PBE0-D3(BJ)/SMD//B3LYP-D4 gives hydrolysis of the Si–O bond in the SiO2 cluster model Si(OH)2F-OSi(OH)3 by H2O in aqueous solution (microsolvated by 2 additional waters, in pure water, associative channel, not the lowest located) (remark: this method missed its lab check) a maximum Gibbs energy rise from the reactants or any minimum to a later transition state at 25 °C of 59.1 kJ/mol. DLPNO-CCSD(T)/CBS//B3LYP-D4 plus ωB97M-V/SMD solvation gives hydrolysis of the Si–N bond in the SiCN cluster model SiF3-N(CH3)SiH3 by H2O in aqueous solution (associative route in pure H₂O, 3 explicit waters in addition to the reactants) (remark: this method missed its lab check; ωB97M-V's Si-N barriers are far below those from measured etch rates) a maximum Gibbs energy rise from the reactants or any minimum to a later transition state at 25 °C of 55.6 kJ/mol and a per-bond log10 TST rate (rate in s⁻¹) in water alone at T = 25 °C of 3.1. ωB97M-V/SMD//B3LYP-D4 predicts that the aqueous cleavage of the In-N bond of In(OH)2(H2O)-NH2 (a cluster model of InN) by H3PO4 (3 further explicit waters, etchant at 1 mol/L, an alternative to the lowest path found, a path on which the metal first binds the new group) (remark: this method missed its lab check; the metal has fewer neighbors than in many solids, so may react far more easily than its film; the metal may hold too few waters; ωB97M-V's barriers on metals are below measured ones) has a maximum Gibbs energy rise from the reactants or any minimum to a later transition state at 25 °C of 61.2 kJ/mol. ωB97M-V/SMD//B3LYP-D4 gives the cleavage of the Hf–O bond by aqueous F⁻ in the Hf(OH)3-OHf(OH)3 cluster model of HfO2 (alternative path (not the lowest found) with the incoming ligand adding to the metal first, 6 extra explicit waters, 1 M etchant) (remark: this method missed its lab check; the metal has fewer neighbors than in many solids, so may react far more easily than its film; the metal may hold too few waters; ωB97M-V's barriers on metals are below measured ones; forms with a further bridge, which can be much lower, were left out) a maximum Gibbs energy rise from the reactants or any minimum to a later transition state at 25 °C of 63.0 kJ/mol. PBE0-D3(BJ)/SMD//B3LYP-D4 predicts that HF-induced Ga–O cleavage of Ga(OH)2(H2O)–OSn(OH)3 in the aqueous phase (cluster representing an oxide of In, Ga, Zn or Sn, such as IGZO or ITO) (extra explicit waters: 3, etchant: 1 M, path: new group binds to the metal first) (remark: this method missed its lab check; the metal has fewer neighbors than in many solids, so may react far more easily than its film; the metal may hold too few waters; ωB97M-V's barriers on metals are below measured ones; forms with a further bridge, which can be much lower, were left out) has a maximum Gibbs energy rise from the reactants or any minimum to a later transition state at 25 °C of 29.6 kJ/mol and a log10 of the Eyring rate constant per bond (s⁻¹) at 25 °C and 1 M etchant of 7.6. PBE0-D3(BJ)/SMD//B3LYP-D4 predicts that the aqueous cleavage of the Nb-N bond of NbO(OH)2-NHNbO(OH)2 (a cluster model of the oxidised surface of a nitride of Nb) by HF with H3O⁺ (3 further explicit waters, etchant at 1 mol/L, its parts already together, a path on which the metal first binds the new group) (remark: this method missed its lab check; the metal has fewer neighbors than in many solids, so may react far more easily than its film; the metal may hold too few waters; ωB97M-V's barriers on metals are below measured ones; forms with a further bridge, which can be much lower, were left out) has a maximum Gibbs energy rise from the reactants or any minimum to a later transition state at 25 °C of 29.0 kJ/mol and a log10 of the per-bond transition state theory rate in s⁻¹ at 25 °C with 1 M preformed etchant complex of 7.7. r2SCAN-D4/SMD//B3LYP-D4 predicts that the aqueous oxidation of the Si-Si bond of SiF3-SiH2CH3 (a cluster model of carbon-doped silicon) by H2O2 (3 further explicit waters, etchant at 1 mol/L, multistep oxidation) (remark: this method missed its lab check) has a maximum Gibbs energy rise from the reactants or any minimum to a later transition state at 25 °C of 25.5 kJ/mol and a log10 of the Eyring rate constant per bond (s⁻¹) at 25 °C and 1 M etchant of 8.3. ωB97M-V/SMD//B3LYP-D4 gives the aqueous oxidation of the Al-Sb bond of Al(OH)2(H2O)-SbH2 (a cluster model of AlSb) by H2O2 (3 further explicit waters, etchant at 1 mol/L, multistep oxidation) (remark: this method missed its lab check; the metal has fewer neighbors than in many solids, so may react far more easily than its film; the metal may hold too few waters; ωB97M-V's barriers on metals are below measured ones) a maximum Gibbs energy rise from the reactants or any minimum to a later transition state at 25 °C of 36.9 kJ/mol and a log10 of the Eyring rate constant per bond (s⁻¹) at 25 °C and 1 M etchant of 6.3. ωB97M-V/SMD//B3LYP-D4 gives the aqueous cleavage of the Si-Si bond of SiH-Si at a corner of a ten-atom cage cut from silicon and capped with H, as on a (111) face (a cluster model of silicon) by OH⁻ (3 further explicit waters, etchant at 1 mol/L, associative path) (remark: this method missed its lab check) a maximum Gibbs energy rise from the reactants or any minimum to a later transition state at 25 °C of 56.9 kJ/mol, a log10 of the Eyring rate constant per bond (s⁻¹) at 25 °C and 1 M etchant of 2.8 and a log10 k_Eyring (second order, per bond, k in L mol⁻¹ s⁻¹, dilute limit, 25 °C) of 2.8. r2SCAN-D4/SMD//B3LYP-D4 predicts that aqueous-phase Si–Cl bond breaking induced by the OH⁻ ion in Si(SiH3)3–Cl (model cluster for halogen-etched silicon) (1 M etchant, +2 explicit H2O, direct reaction, no adduct formed) (remark: this method missed its lab check; rough, as its top isn't a saddle) has a maximum Gibbs energy rise from the reactants or any minimum to a later transition state at 25 °C of 33.7 kJ/mol and a log10 of the Eyring rate constant per bond (s⁻¹) at 25 °C and 1 M etchant of 6.9. ωB97M-V/C-PCM//B3LYP-D4 predicts that the wet-etch step in which liquid water breaks the Si-C bond of SiF3-CH2Si(OH)3 (cluster model for SiC or SiCO) (associative route in pure H₂O, 3 explicit waters in addition to the reactants) (remark: this method missed its lab check) has a maximum Gibbs energy rise from the reactants or any minimum to a later transition state at 25 °C of 164.4 kJ/mol and a per-bond log10 TST rate (rate in s⁻¹) in water alone at T = 25 °C of -16.0. PBE0-D3(BJ)/SMD//B3LYP-D4 gives the aqueous cleavage of the Si-Si bond of Si(SiH3)(OH)2-SiH3 (a cluster model of silicon) by HF2⁻ (1 further explicit water, etchant at 1 mol/L, associative path) (remark: this method missed its lab check; with so few waters the barrier may be far off) a maximum Gibbs energy rise from the reactants or any minimum to a later transition state at 25 °C of 58.5 kJ/mol and a log10 of the Eyring rate constant per bond (s⁻¹) at 25 °C and 1 M etchant of 2.5. r2SCAN-D4/SMD//B3LYP-D4 predicts that the reaction of SiF3-SiH3 with H2O2/HF in water (Si-Si bond oxidation, silicon cluster model) (3 extra waters included explicitly, relative to the preassociated etchant at 1 M, multistep oxidation path) (remark: this method missed its lab check) has a maximum Gibbs energy rise from the reactants or any minimum to a later transition state at 25 °C of 28.1 kJ/mol and a log10 of the per-bond transition state theory rate in s⁻¹ at 25 °C with 1 M preformed etchant complex of 7.9. LC-ωPBE-D3(BJ)/SMD//B3LYP-D4 gives H3PO4-mediated Zr–O bond scission in the ZrO2 model cluster Zr(OH)F2-OZr(OH)3 in water (3 further explicit waters, etchant at 1 mol/L, a second alternative to the lowest path found, a path on which the metal first binds the new group) (remark: this method missed its lab check; the metal has fewer neighbors than in many solids, so may react far more easily than its film; the metal may hold too few waters; ωB97M-V's barriers on metals are below measured ones; forms with a further bridge, which can be much lower, were left out) a maximum Gibbs energy rise from the reactants or any minimum to a later transition state at 25 °C of 57.7 kJ/mol. PBE0-D3(BJ)/SMD//B3LYP-D4 gives the aqueous cleavage of the Si-O bond of Si(OH)3-OGe(OH)3 (a cluster model of SiGe's oxide) by HO2⁻ (keeping its O-O bond) (3 additional explicit water molecules, 1 M etchant, associative mechanism) (remark: this method missed its lab check) a maximum Gibbs energy rise from the reactants or any minimum to a later transition state at 25 °C of 58.9 kJ/mol and a log10 of the Eyring rate constant per bond (s⁻¹) at 25 °C and 1 M etchant of 2.5. ωB97M-V/SMD//B3LYP-D4 gives Si-O bond scission in SiF3-OGa(OH)2(H2O) (Ga silicate cluster model) by aqueous F⁻ (plus 3 explicit H2O, etchant conc. 1 M, proceeding associatively on a path other than the lowest found) (remark: this method missed its lab check; the metal has fewer neighbors than in many solids, so may react far more easily than its film; the metal may hold too few waters; forms with a further bridge, which can be much lower, were left out) a maximum Gibbs energy rise from the reactants or any minimum to a later transition state at 25 °C of 38.4 kJ/mol.